Calculated properties

Formula	Space group	Functional	Remark	E_mix (ref. NaF and NaCl, both Fm-3m) [meV per atom]
Na4Cl3F	Pm-3m	DFT (r2SCAN)	doubtful: it includes the strain energy of another functional's geometry	90.44